DFT results

Task: estimate the HSE06 (relaxed in HSE06) result for one H₂O impurity, intact or dissociated to a hydroxyl pair, in a-Ga-Zn-O (Ga:Zn = 1:1) (mean over sites next to voids, EF = E_CBM, referenced to gas-phase water) (remark: a learned potential made the glass; not checked against measurements, and a related check on crystals missed; without dispersion).
Answer: E^f(q = 0) for the 2 OH configuration -0.69 eV and formation energy, charge 0, as a whole molecule -0.34 eV

Q: What does DFT-r2SCAN give for an O-vacancy defect near the Hf0.5Zr0.5O2(100) (orthorhombic)/Al2O3 (amorphous) interface (5.1 Å into the amorphous Al2O3 from interface 2, at a site bonded to 3 Al, Fermi level at the VBM of orthorhombic Hf0.5Zr0.5O2, against O2 molecules) (remark: one site in one model; not checked against measurements)?
A: The formation energy of the defect with charge q = +1 is 4.26 eV and the formation energy of the defect with charge q = 0 is 6.73 eV.

Q: What does rev-vdW-DF2 give for Al(N(CH3)2)2Cp adsorbed on Al/Cu-terminated η2-CuAl(001) (axes b < c < a) (remark: this method missed its lab check; an adsorbate's ring lies on the surface, and has nearly left its metal)?
A: The E_form vs. Al(N(CH3)2)2Cp(g) is -3.23 eV and the formation energy w.r.t. Al(s) + CH4(g) + NH3(g) + H2(g) is 6.00 eV.

Task: estimate the HSE06 (relaxed in HSE06) result for amorphous indium zinc oxide (1:3 In:Zn) with one O replaced by Cl (O position with first-shell Zn at 1.92, 2.15 Å and In at 2.17, 2.43 Å in the undefected host, EF at the CB minimum, (1/2)Cl2 and (1/2)O2 as energy references) (remark: a learned potential made the glass; not checked against measurements; one site in one model; includes a lasting rearrangement of the glass).
Answer: formation energy at charge +1 1.36 eV